First-principles data

Compound, Symmetry, System, Functional, Remark, Result
monoclinic (P21/c) Hf0.25Zr0.75O2 with Si on 3.12% of the cation sites, -, "stress-free, one quasi-random Zr24Hf7SiO64 cell", r2SCAN+rVV10, not checked against measurements, direction-averaged optical permittivity 4.75
"aqueous cleavage of the Si-O bond of Si-OH at a corner of the cube Si8O12, whose other corners bear H (a cluster model of SiO2) by acid hydrolysis with H3O⁺", -, "3 further explicit waters, etchant at 1 mol/L, associative path", ωB97M-V/SMD//B3LYP-D4, "this method missed its lab check; probably too high, as the hydronium must stay beside the bond", "reactant-complex free energy at 25 °C, referenced to the free reactants 38.0 kJ mol⁻¹; ΔG(separated reactants → TS1) for Si-O formation with 2 H transfers at 25 °C 87.5 kJ mol⁻¹; G_rel of the intermediate (adduct, 25 °C, separated reactants as reference) 83.3 kJ mol⁻¹; ΔG_TS2 (Si-O breaking + 2 H transfers, T = 25 °C, relative to the free reactants) 91.7 kJ mol⁻¹; product-complex free energy at 25 °C, referenced to the free reactants 36.7 kJ mol⁻¹"
Al3Nb, "I4/mmm, no. 139", "platinum dopant on an aluminum site (PtAl), the lowest of the inequivalent sites", optB86b-vdW on r2SCAN geometries, not checked against measurements, solution energy of Pt relative to bulk Pt and bulk Al -0.65 eV
(10-14) facet of NiCl2, -, "ligand transfer Cl* + HBr → Br* + HCl, which hands Br to a top Ni atom (originally bonded to 5 Cl), 1.44 nm² cell", rev-vdW-DF2//r2SCAN+rVV10, not checked against measurements; includes a rearrangement after desorption, energy change on desorption of the gaseous product -0.79 eV
Si(001)/Si2N2O interface, -, "Si dangling bond (backed by three Si, a centre of the Pb family) near the interface, 0.8 Å into the Si from interface 1, total charge 0, reaction: Si• + HF → Si-F + H", r2SCAN, one path at one site in one model; an end point may not be fully relaxed; not checked against measurements, total-energy change from separated reactants to separated products 0.49 eV
the reaction SiH3Cl* → SiH3* + Cl* on Ni-terminated δ-Ni2Si(100) (axes b < a < c) precovered with 5.7 Cl per nm², -, 1.05 nm² cell, r2SCAN+rVV10//rev-vdW-DF2, "the same calculation in rev-vdW-DF2 missed its lab check on clean surfaces' barriers; the barrier may be too high, as the path starts above the reactants' lowest state", activation barrier for the back reaction starting from separately adsorbed products 0.57 eV; TS energy vs. gas-phase reactant -1.31 eV; difference in gas-referenced transition-state energy between the covered and clean surfaces (covered − clean) 0.19 eV
GeO2/Ge(001) (model 2), -, O atom (bonded to 2 Ge at 1.75 Å with an angle of 123°; 3.7 Å from the defect's centre; 1.8 Å into the amorphous GeO2 from the interface) at a Ge dangling bond (backed by three Ge) (charge 0; spin moment 1 μB; at the interface) in a stack, r2SCAN ΔSCF on HSE06 geometries, atoms' shifts narrowly missed their lab check; one small model of the interface; the mean of any spin-split line, O 1s core-level shift (CLS) referenced to the same atom in the defect-free cell -0.13 eV
AlNi, "Pm-3m, no. 221", rearranged configuration of C initially on the Al site, PBEsol + defect scattering theory, not checked against measurements; a host atom left its site as it relaxed, residual resistivity per atomic percent in the dilute limit 11.2 μΩ cm per at.%
gaseous Rh(CH3CH2O)F5, -, -, ωB97X-D3(BJ), "spin-contaminated; a ground state's spin is unsure; a species has a lower, rearranged form", electric dipole moment 7.09 D
one adsorbed N atom on an Ir(110) substrate, -, -, PBEsol, -, "shortest distance to an Ir atom at the most stable adsorption site 1.83 Å; adsorption height at the most stable site, measured from the clean surface's topmost atom 1.27 Å; Bader charge at the preferred adsorption site -0.67 e; adatom local spin magnetic moment, magnitude, by Hirshfeld analysis at the energetically most favourable site 0.00 μ_B"
B diffusion along the Σ9 (114)[1-10] symmetric tilt grain boundary in bcc W, -, -, RPBE, the same calculation in r2SCAN missed its lab check, energy of B in the substitutional position above its ground-state configuration there 2.11 eV; energy of interstitial B above the most favourable B configuration there 0.00 eV
the reaction Rh(hfac)(CO)2* → Rh(hfac)(CO)* + CO* on Rh(211) precovered with 4.5 Si per nm², -, "1.78 nm² cell, hfac: hexafluoroacetylacetonate", RPBE//rev-vdW-DF2, DFT didn't follow the whole path; it binds differently on the clean surface, difference in gas-referenced transition-state energy between the covered and clean surfaces (covered − clean) 0.69 eV
non-crystalline SiO2 layer over a non-crystalline InGaZnO4 underlayer, -, Si atom (bonded to 4 O at 1.58 to 1.68 Å; 3.3 Å from the defect's centre; 0.3 Å into the amorphous SiO2 from the interface) at an O vacancy (charge +2; 3.2 Å into the amorphous SiO2 from the interface) in a stack, PBEsol ΔSCF on HSE06 geometries, atoms' shifts narrowly missed their lab check; one small model of the interface; includes a wider rearrangement of the stack; atoms move off their sites; the frozen core made Si's shifts 12% too large in test molecules, "Si 2p core-level shift (CLS) referenced to the same atom in the defect-free cell 0.80 eV; Si 2p initial-state shift referenced to the same atom without the defect 1.00 eV; Si 2p ΔBE, final-state part (with defect minus without, same atom) -0.20 eV"
cubic BN (F-43m) containing 5.3×10²¹ cm⁻³ substitutional Mg on B sites (6.25% site fraction), -, "periodic array of neutral dopants, at the undoped r2SCAN lattice, no spin-orbit coupling", HSE06 on r2SCAN geometries, not checked against measurements; the band is ill-defined at some k-points, "spectral weight retained by the unfolded band at E_F 51 %; magnesium admixture in the band at the Fermi energy 4.0 %; projected weight of the undoped band on the atom to be replaced, at the Fermi surface 1.1 %"
"surface reaction CH3CCHC(CH3)O* → CH3C(O)CHCCH2* + H* over η2-CuAl(001) (Al/Cu termination, b < c < a setting)", -, -, optB88-vdW//rev-vdW-DF2, the same calculation in rev-vdW-DF2 missed its lab check, "E_TS − E_IS, with the adsorbed reactant as initial state 0.56 eV"
amorphous MgSiO3, -, "one N2 molecule, at one cell's lowest site, centred 2.5 Å from the nearest atom of the undisturbed glass, closest contact N to Mg 2.44 Å", r2SCAN on r2SCAN+rVV10 geometries, not checked against measurements; a learned potential made the glass; bonds of the glass change, "E_sol (vs. free gas, < 0 if bound) 0.32 eV"
"ZnO:Bi (P6_3mc, N_Bi = 5.9×10²⁰ cm⁻³, substitutional on 1.39% of the Zn sublattice)", -, "periodic array of neutral dopants, at the undoped r2SCAN lattice, no spin-orbit coupling", TASK on r2SCAN geometries, not checked against measurements, "average energy of the Bi p-derived conduction-band level, referenced to the valence band maximum 4.14 eV; bottom of the Bi p level in the conduction band (above the valence band edge) 4.10 eV; top of the bismuth p level in the conduction band, referenced to the valence band top 4.23 eV; filling of the conduction-band Bi p level 0.0 %; share on Bi of the Bi p level in the conduction band 31 %"
(101) face of alpha-cristobalite SiO2 carrying 4.9 hydroxyls per square nanometre as single silanols, -, "C atom (in C6H18N3Zr; bonded to 3 H and N; one of 2 alike) of the adsorbed product of the step O-Zr(NEtMe)3* + NH3 → O-Zr(NH2)(NEtMe)2* + HNEtMe (earlier: Zr(NEtMe)4 binds at O-H and loses NEtMe as HNEtMe), coverage 0.61 per nm²", r2SCAN ΔSCF on r2SCAN+rVV10 geometries, "its lab check passed, but had no case like this; the product may have lower forms", "C 1s binding energy (referenced to the vacuum level of the adsorbate-free surface, calibrated to one measured line) 290.79 eV"
Ru(cymene)(chd) adsorbed on Ru(0001) precovered with 7.5 O per nm², -, "1.59 nm² cell, chd: 1,3-cyclohexadiene, cymene: p-cymene", RPBE//rev-vdW-DF2, "the same calculation in rev-vdW-DF2 missed its lab check on clean surfaces; includes a transfer of charge that depends on the cell, and is probably overstated", E_ads (negative if bound) 0.06 eV
aqueous-phase F⁻ + Si(OH)3-Si(OH)3 step cleaving the Si-Si bond (cluster representation of silicon), -, "3 further explicit waters, etchant at 1 mol/L, associative path", ωB97M-V/SMD//B3LYP-D4, this method missed its lab check, E_elec(PC) rel. to isolated reactants -202.5 kJ mol⁻¹
Pmc2₁ MgZnO2 with an Hf-for-Mg substitution level of 3.12% (6.6×10²⁰ cm⁻³), -, "ordered alloy, periodic array of neutral dopants, at the undoped r2SCAN lattice, no spin-orbit coupling", TASK on r2SCAN geometries, not checked against measurements, free electrons per dopant 2
Fe, Im-3m, "cleavage through a sheet of Sb on Fe sites in the (100) plane, 3.22 Sb per nm² or 1 per 4 primitive cells of the plane, neutral cell, cut between atomic planes 1.39 Å apart", r2SCAN on rescaled PBEsol geometries, not checked against measurements, "change in rigid work of separation per Sb atom relative to the pure crystal -1.60 eV; critical cleavage stress σ_c for rigid separation, estimated at the PBEsol peak-stress opening 26.6 GPa; relative change in peak traction with respect to the pure crystal, estimated at the PBEsol peak opening -17.5 %"
SiO2/Si(001) (model 3), -, Si atom (bonded to 4 Si at 2.39 to 2.56 Å; 1.9 Å from the defect's centre; 3.5 Å into the Si from the interface) at a Si vacancy with added H (charge +1; 3.1 Å into the Si from the interface) in a stack, HSE06 ΔSCF, atoms' shifts narrowly missed their lab check; one small model of the interface; atoms move off their sites; the frozen core made Si's shifts 12% too large in test molecules, Si 2p core-level shift (CLS) referenced to the same atom in the defect-free cell 0.63 eV
"Si-Si bond oxidation by CH3CO3H with HF in aqueous solution, Si(SiH3)3-SiH3 cluster model of silicon", -, "3 further explicit waters, etchant at 1 mol/L, its parts already together, multistep oxidation", ωB97M-V/C-PCM//B3LYP-D4, this method missed its lab check; the change with temperature is unreliable, log10 of the Eyring rate constant per bond (s⁻¹) at 80 °C and 1 M preassociated etchant -7.6
alpha-Bi2Se3, -, "platinum at an interstitial site (Pt_i), in the growth that favours it most, with chemical potentials relative to the elements of -0.33 eV for Pt", r2SCAN+rVV10 with HSE06 band edges, a lower state may be missing; not checked against measurements, energy of formation for net charge +4 with the electron chemical potential at the VBM 0.35 eV; energy of formation for net charge +3 with the electron chemical potential at the VBM 0.45 eV; energy of formation for net charge +2 with the electron chemical potential at the VBM 0.67 eV; energy of formation for net charge +1 with the electron chemical potential at the VBM 1.13 eV; energy of formation for net charge 0 with the electron chemical potential at the VBM 1.35 eV; defect formation energy at mid-gap 1.35 eV
bare Al(111) surface, -, "ordered monolayer of the sulfonic acid C4H10O3S (R-SO3H → RSO3* + ½ H2, R = butyl), 4.84 molecules per nm², 1 per cell", BEEF-vdW on rev-vdW-DF2 geometries, not checked against measurements, bare-substrate work function 4.32 eV
gaseous W(PH3), -, name: (phosphine)tungsten, G0W0@ωB97X-D3(BJ)//ωB97X-D3(BJ), not checked against measurements; a ground state's spin is unsure, "binding energy of occupied level 1, counted from the highest, with levels of like energy grouped 5.5 eV; binding energy of occupied level 2, counted from the highest, with levels of like energy grouped 7.0 eV; binding energy of occupied level 3, counted from the highest, with levels of like energy grouped 7.4 eV; binding energy of occupied level 4, counted from the highest, with levels of like energy grouped 7.7 eV; binding energy of occupied level 5, counted from the highest, with levels of like energy grouped 12.2 eV; binding energy of occupied level 6, counted from the highest, with levels of like energy grouped 12.9 eV"
InP, -, "tin–cadmium defect pair (SnIn–CdIn), in its lowest form at each charge", DD-r2SCAN, -, "relaxation volume in charge state 0 -0.1 Å³; lower bound over defect orientations of the formation energy change per unit tensile biaxial strain in the (001) plane, defect charge 0 -2 meV/%; biaxial strain coefficient of the defect formation energy ((001) plane, tensile positive), highest value over all orientations, charge state 0 2 meV/%; dE_f/dε for uniaxial stress ∥ [110] (ε > 0 in tension, q = 0, min. over orientations) -1 meV/%; highest slope of formation energy vs. tensile strain among defect orientations, uniaxial stress along [110], charge 0 1 meV/%"
AlTi2N, "P63/mmc, no. 194", "lithium diffusion by exchange with a vacancy, on Al's site, paired with a vacancy of Al", optB86b-vdW on r2SCAN geometries, not checked against measurements, "E_b(solute–vacancy), with E_b > 0 for attraction -0.07 eV"
vapor-phase ligand metathesis of WBr5 with BCl3 giving WBr4Cl and BBrCl2, -, -, ωB97M-V//ωB97X-D3(BJ), not checked against measurements; strong spin-orbit coupling is left out, "enthalpy of TS 1 of 2 at 298 K relative to the separated reactants, doublet surface 5.7 kJ mol⁻¹"
hydroxylated m-HfO2(-111) with 2.3 terminal and 2.3 bridging OH groups per nm², -, "band of the torsion of OH bonded to Hf (mixed with the motion of the slab's own bonds; one mode per cell) at the reacting site before the step O-H* + RuCp2 → O-Ru(C5H5)* + CpH, 1.3 nm² cell", r2SCAN+rVV10, "not checked against measurements; less sure, as it couples to atoms that were held", IR intensity per cell from the dynamic dipole normal to the surface 16 km/mol
gaseous butylamine (BuNH2), -, "C atom (bonded to 3 H and C), isolated molecule", all-electron r2SCAN ΔSCF on r2SCAN+rVV10 geometries, -, C 1s BE shift from C with 4 bonded H neighbors in CH4 vapor -0.29 eV